{"formula": "reduced-density amorphous InGaZnO4 (ρ = 5.24 g cm⁻³)", "case": "O atom (of a hydroxyl; neighbours Ga at 1.89 Å (which has 4 O), Zn at 2.02 Å (4 O); H at 0.973 Å; 0.97 Å from the defect) at interstitial H (charge +1; as a hydroxyl; nearest metals Ga at 2.4 Å, Zn at 2.5 Å, Ga at 2.7 Å, Ga at 3.4 Å and Zn at 3.5 Å)", "xc": "r2SCAN with half a core hole", "remark": "such values missed their lab check; a learned potential made the glass", "O K-edge XANES onset shift (same atom, with defect minus without) [eV]": 1.72, "defect-induced shift of the same atom's O K-edge absorption centroid [eV]": 0.87}
{"formula": "amorphous 1:2:1 indium-gallium-zinc oxide", "case": "O atom (neighbours In at 2.05 Å (which has 5 O), In at 2.11 Å (5 O), In at 2.14 Å (4 O); 3.02 Å from the defect) at an O vacancy (charge 0; the missing O was bonded to 1 In and 2 Ga; nearest metals In at 1.6 Å, Ga at 1.7 Å, Ga at 2.9 Å, In at 3.1 Å and Zn at 3.4 Å)", "xc": "LAK with a full core hole on r2SCAN geometries", "remark": "such values missed their lab check; a learned potential made the glass; includes a lasting rearrangement of the glass", "O K-edge XANES onset shift (same atom, with defect minus without) [eV]": -0.48, "defect-induced shift of the same atom's O K-edge absorption centroid [eV]": 0.17}
{"formula": "amorphous In-Ga-Zn oxide (In:Ga:Zn = 1:1:4)", "case": "O atom (neighbours Ga at 1.87 Å (which has 4 O), Zn at 1.95 Å (4 O), Zn at 2.03 Å (5 O), Zn at 2.20 Å (5 O); 3.74 Å from the defect) at an O vacancy (charge +2; the missing O was bonded to 1 In, 1 Ga and 1 Zn; nearest metals Ga at 1.9 Å, In at 2.1 Å, Zn at 2.3 Å, Zn at 3.2 Å and Zn at 3.3 Å)", "xc": "r2SCAN with half a core hole", "remark": "such values missed their lab check; a learned potential made the glass; includes a lasting rearrangement of the glass", "O K-edge XANES onset shift (same atom, with defect minus without) [eV]": 0.51, "defect-induced shift of the same atom's O K-edge absorption centroid [eV]": -0.21}
{"formula": "Ga2O3 with an amorphous structure", "case": "O atom (of a hydroxyl; neighbours Ga at 1.89 Å (which has 4 O), Ga at 1.99 Å (5 O); H at 0.985 Å; 0.98 Å from the defect) at interstitial H (charge +1; as a hydroxyl; nearest metals Ga at 2.4 Å, Ga at 2.5 Å, Ga at 2.8 Å, Ga at 3.3 Å and Ga at 3.3 Å)", "xc": "r2SCAN with a full core hole", "remark": "such values missed their lab check; a learned potential made the glass; includes a lasting rearrangement of the glass", "O K-edge XANES onset shift (same atom, with defect minus without) [eV]": 1.89, "defect-induced shift of the same atom's O K-edge absorption centroid [eV]": 0.83}
{"formula": "indium zinc oxide (amorphous, 1 In per 3 Zn)", "case": "O atom (neighbours Zn at 1.87 Å (which has 3 O), Zn at 2.00 Å (5 O), Zn at 2.01 Å (4 O), In at 2.26 Å (6 O); 3.16 Å from the defect) at an O vacancy (charge 0; the missing O was bonded to 1 In and 3 Zn; nearest metals Zn at 1.7 Å, Zn at 1.8 Å, In at 2.0 Å, Zn at 2.4 Å and In at 3.3 Å)", "xc": "r2SCAN with half a core hole", "remark": "such values missed their lab check; a learned potential made the glass", "O K-edge XANES onset shift (same atom, with defect minus without) [eV]": -0.63, "defect-induced shift of the same atom's O K-edge absorption centroid [eV]": 0.05}
{"formula": "amorphous 4:2:3 indium-gallium-zinc oxide", "case": "O atom (neighbours Ga at 1.82 Å (which has 4 O), Zn at 2.04 Å (3 O), In at 2.10 Å (5 O); 2.38 Å from the defect) at an O vacancy (charge +2; the missing O was bonded to 2 In, 1 Ga and 1 Zn; nearest metals Zn at 1.8 Å, Ga at 2.5 Å, In at 2.6 Å, In at 2.7 Å and Zn at 3.5 Å)", "xc": "LAK with a full core hole on r2SCAN geometries", "remark": "such values missed their lab check; a learned potential made the glass; the structure isn't a minimum in HSE06", "O K-edge XANES onset shift (same atom, with defect minus without) [eV]": 0.74, "defect-induced shift of the same atom's O K-edge absorption centroid [eV]": 0.06}
{"formula": "amorphous In-Ga-Zn oxide (In:Ga:Zn = 1:3:2)", "case": "O atom (neighbours Ga at 1.87 Å (which has 4 O), Ga at 1.92 Å (3 O), In at 2.09 Å (5 O); 2.3 Å from the defect) at an O vacancy (charge 0; the missing O was bonded to 1 In, 1 Ga and 1 Zn; nearest metals Ga at 1.4 Å, Zn at 1.6 Å, In at 2.4 Å, Ga at 3.1 Å and In at 3.4 Å)", "xc": "r2SCAN with half a core hole", "remark": "such values missed their lab check; a learned potential made the glass", "O K-edge XANES onset shift (same atom, with defect minus without) [eV]": -1.05, "defect-induced shift of the same atom's O K-edge absorption centroid [eV]": -0.50}
{"formula": "amorphous 2:1:1 indium-gallium-zinc oxide", "case": "O atom (neighbours Zn at 1.87 Å (which has 4 O), In at 2.16 Å (6 O), In at 2.25 Å (5 O), In at 2.26 Å (5 O); 2.75 Å from the defect) at an O vacancy (charge +2; the missing O was bonded to 3 In and 1 Zn; nearest metals In at 2.2 Å, In at 2.2 Å, In at 2.4 Å, Zn at 2.9 Å and In at 3.6 Å)", "xc": "r2SCAN with half a core hole", "remark": "such values missed their lab check; a learned potential made the glass; includes a lasting rearrangement of the glass", "O K-edge XANES onset shift (same atom, with defect minus without) [eV]": 0.10, "defect-induced shift of the same atom's O K-edge absorption centroid [eV]": 0.21}
{"formula": "indium gallium oxide (amorphous, 3 In per 1 Ga)", "case": "O atom (neighbours Ga at 1.80 Å (which has 4 O), In at 2.16 Å (6 O), In at 2.18 Å (5 O); 2.98 Å from the defect) at an O vacancy (charge +2; the missing O was bonded to 2 In and 1 Ga; nearest metals In at 2.5 Å, In at 2.6 Å, Ga at 2.9 Å, Ga at 3.1 Å and In at 3.5 Å)", "xc": "r2SCAN with half a core hole", "remark": "such values missed their lab check; a learned potential made the glass", "O K-edge XANES onset shift (same atom, with defect minus without) [eV]": -0.19, "defect-induced shift of the same atom's O K-edge absorption centroid [eV]": 0.15}
{"formula": "amorphous 1:3:6 indium-gallium-zinc oxide", "case": "O atom (neighbours Ga at 1.84 Å (which has 4 O), Ga at 1.88 Å (4 O), Zn at 1.98 Å (4 O); 3.63 Å from the defect) at an O vacancy (charge 0; the missing O was bonded to 2 Ga and 1 Zn; nearest metals Ga at 1.3 Å, Ga at 1.3 Å, Zn at 3.0 Å, Zn at 3.0 Å and Zn at 3.5 Å)", "xc": "r2SCAN with half a core hole", "remark": "such values missed their lab check; a learned potential made the glass; includes a lasting rearrangement of the glass", "O K-edge XANES onset shift (same atom, with defect minus without) [eV]": -0.60, "defect-induced shift of the same atom's O K-edge absorption centroid [eV]": 0.00}
{"formula": "amorphous 1:1:2 indium-gallium-zinc oxide", "case": "O atom (neighbours Ga at 1.86 Å (which has 4 O), Zn at 1.99 Å (4 O), In at 2.17 Å (4 O), Zn at 2.21 Å (5 O); 3.74 Å from the defect) at an O vacancy (charge 0; the missing O was bonded to 2 In and 2 Zn; nearest metals Zn at 1.7 Å, In at 1.8 Å, In at 2.5 Å, Zn at 2.6 Å and Zn at 3.5 Å)", "xc": "r2SCAN with half a core hole", "remark": "such values missed their lab check; a learned potential made the glass", "O K-edge XANES onset shift (same atom, with defect minus without) [eV]": 0.40, "defect-induced shift of the same atom's O K-edge absorption centroid [eV]": -0.05}
{"formula": "amorphous 4:1:1 indium-gallium-zinc oxide", "case": "O atom (neighbours In at 2.10 Å (which has 5 O), In at 2.12 Å (5 O), In at 2.12 Å (5 O), In at 2.52 Å (6 O); 2.74 Å from the defect) at an O vacancy (charge +2; the missing O was bonded to 3 In and 1 Zn; nearest metals In at 2.3 Å, In at 2.4 Å, In at 2.4 Å, Zn at 2.7 Å and Ga at 3.6 Å)", "xc": "LAK with a full core hole on r2SCAN geometries", "remark": "such values missed their lab check; a learned potential made the glass; includes a lasting rearrangement of the glass", "O K-edge XANES onset shift (same atom, with defect minus without) [eV]": -0.22, "defect-induced shift of the same atom's O K-edge absorption centroid [eV]": 0.01}
{"formula": "indium zinc oxide (amorphous, 1 In per 1 Zn)", "case": "O atom (neighbours Zn at 1.96 Å (which has 4 O), In at 2.03 Å (5 O), In at 2.13 Å (5 O); 2.53 Å from the defect) at an O vacancy (charge +2; the missing O was bonded to 4 In; nearest metals In at 2.1 Å, In at 2.3 Å, In at 2.6 Å, In at 2.7 Å and Zn at 3.0 Å)", "xc": "LAK with a full core hole on r2SCAN geometries", "remark": "such values missed their lab check; a learned potential made the glass; includes a lasting rearrangement of the glass", "O K-edge XANES onset shift (same atom, with defect minus without) [eV]": -0.79, "defect-induced shift of the same atom's O K-edge absorption centroid [eV]": -0.10}
{"formula": "amorphous 2:1:2 indium-gallium-zinc oxide", "case": "O atom (of a hydroxyl; neighbours In at 2.08 Å (which has 4 O), In at 2.15 Å (6 O); H at 0.985 Å; 0.98 Å from the defect) at interstitial H (charge +1; as a hydroxyl; nearest metals Ga at 2.4 Å, In at 2.4 Å, In at 2.7 Å, Zn at 2.8 Å and Zn at 3.0 Å)", "xc": "LAK with a full core hole on r2SCAN geometries", "remark": "such values missed their lab check; a learned potential made the glass", "O K-edge XANES onset shift (same atom, with defect minus without) [eV]": 2.65, "defect-induced shift of the same atom's O K-edge absorption centroid [eV]": 1.00}
{"formula": "In2O3 with an amorphous structure", "case": "O atom (neighbours In at 2.08 Å (which has 5 O), In at 2.09 Å (6 O), In at 2.21 Å (5 O); 3.61 Å from the defect) at an O vacancy (charge 0; the missing O was bonded to 3 In; nearest metals In at 1.9 Å, In at 2.4 Å, In at 3.1 Å, In at 3.7 Å and In at 3.8 Å)", "xc": "LAK with a full core hole on r2SCAN geometries", "remark": "such values missed their lab check; a learned potential made the glass; the structure isn't a minimum in HSE06; it may ionize in a larger cell; includes a lasting rearrangement of the glass", "O K-edge XANES onset shift (same atom, with defect minus without) [eV]": 0.11, "defect-induced shift of the same atom's O K-edge absorption centroid [eV]": 0.18}
{"formula": "amorphous 5:1:6 indium-gallium-zinc oxide", "case": "O atom (of a hydroxyl; neighbours Zn at 2.03 Å (which has 4 O), In at 2.25 Å (6 O), In at 2.33 Å (6 O); H at 0.971 Å; 0.97 Å from the defect) at interstitial H (charge +1; as a hydroxyl; nearest metals Zn at 2.4 Å, Zn at 2.6 Å, In at 2.7 Å, In at 2.9 Å and Zn at 3.0 Å)", "xc": "r2SCAN with a full core hole", "remark": "such values missed their lab check; a learned potential made the glass", "O K-edge XANES onset shift (same atom, with defect minus without) [eV]": 2.02, "defect-induced shift of the same atom's O K-edge absorption centroid [eV]": 0.89}